Computed values

Calculations on ErCoIr$_4$ in Cmmm (at a pressure of 10 GPa) with PBEsol yield a density of states N(E) averaged over approximately E$_F$ ± 0.2 eV of 1.614 states/eV per atom, a spin polarisation of the electronic states near the Fermi level of -20.34 % and a maximum site-projected spin moment of 2.625 μB.

With LDA, we obtain for Nb$_6$W in C2/m a density of states N(E) averaged over approximately E$_F$ ± 0.2 eV of 1.257 states/eV per atom.

Calculations on Mg$_4$Pd$_2$GaAl in P$\bar{6}$m2 with r2SCAN+rVV10 yield a density of states N(E) averaged over approximately E$_F$ ± 0.2 eV of 0.302 states/eV per atom.

Calculations on Pt$_5$CuP in P4/mmm (+1.5% (001) biaxial strain) with r2SCAN-L yield a density of states N(E) averaged over approximately E$_F$ ± 0.2 eV of 0.805 states/eV per atom.

With GFN1-xTB (tight binding), we obtain for Ge$_2$C$_3$ in Imm2 a density of states N(E) averaged over approximately E$_F$ ± 0.2 eV of 0.183 states/eV per atom.

With r²SCAN, we obtain for Mn$_4$NiC$_2$As in P$\bar{6}$m2 (+0.8% (11$\bar{2}$0) biaxial strain) a density of states N(E) averaged over approximately E$_F$ ± 0.2 eV of 0.564 states/eV per atom, a spin polarisation of the electronic states near the Fermi level of -35.25 % and a maximum site-projected spin moment of 2.922 μB.

Calculations on SrMg$_2$Hg$_2$ in I4/mmm (+2.4% (100) biaxial strain) with BLYP (remark: doubtful: the k-mesh, or the interpolation on it, may be too coarse) yield a density of states N(E) averaged over approximately E$_F$ ± 0.2 eV of 0.594 states/eV per atom, an E(ε) − E(0) of 2.839 meV/atom and a mean biaxial stress (tension positive) of 0.320 GPa.

Calculations on Ag$_4$Au$_5$Zn in P2/m (+1% [100] uniaxial strain, lateral dimensions fixed) with MGGAC yield a density of states N(E) averaged over approximately E$_F$ ± 0.2 eV of 0.266 states/eV per atom.

With r²SCAN, we obtain for LaLuBi$_2$ in P4/mmm a density of states N(E) averaged over approximately E$_F$ ± 0.2 eV of 0.090 states/eV per atom, a G$_{VRH}$ of 33.24 GPa, an E$_{Hill}$ of 82.81 GPa, an elastic tensor component C$_{11}$ of 96.13 GPa, an elastic tensor component C$_{12}$ of 50.52 GPa and an elastic tensor component C$_{13}$ of 15.89 GPa.

With PBEsol, we obtain for Ti$_6$ZnBi$_2$ in P$\bar{6}$2m (in the Zr$_6$ZnBi$_2$ lattice) a density of states N(E) averaged over approximately E$_F$ ± 0.2 eV of 0.892 states/eV per atom.

Calculations on Y$_2$BiO$_2$ in I4/mmm with vdW-DF3-opt1 yield a density of states N(E) averaged over approximately E$_F$ ± 0.2 eV of 0.123 states/eV per atom.

With PBEsol, we obtain for FeMg$_6$Ge$_2$ in P$\bar{6}$2m (-3% (11$\bar{2}$0) biaxial strain) a density of states N(E) averaged over approximately E$_F$ ± 0.2 eV of 0.345 states/eV per atom, a spin polarisation of the electronic states near the Fermi level of -6.17 %, a maximum site-projected spin moment of 1.803 μB, an E(ε) − E(0) of 14.04 meV/atom and a mean biaxial stress (tension positive) of -4.357 GPa.

With LDA, we obtain for W$_2$Mo$_2$CrC$_5$ in Amm2 a density of states N(E) averaged over approximately E$_F$ ± 0.2 eV of 0.216 states/eV per atom.

Calculations on Ta$_2$AlSe$_2$ in R$\bar{3}$m with optB88-vdW yield a density of states N(E) averaged over approximately E$_F$ ± 0.2 eV of 0.465 states/eV per atom.

Calculations on C15 TaCo$_2$ in Fd$\bar{3}$m with OFR2 yield a density of states N(E) averaged over approximately E$_F$ ± 0.2 eV of 1.300 states/eV per atom, a spin polarisation of the electronic states near the Fermi level of -25.38 % and a maximum site-projected spin moment of 0.360 μB.

With optB88-vdW, we obtain for Au$_2$Ag$_2$Ga in P4/mbm (-2% uniaxial strain parallel to [110]) a density of states N(E) averaged over approximately E$_F$ ± 0.2 eV of 0.301 states/eV per atom.